* AgAlSn in F-43m, No. 216: GGA-PBEsol formation energy 0.02 eV atom⁻¹
* Ta2MnFeRu4 in I4/mmm: r2SCAN+rVV10 volume 14.5 Å³/atom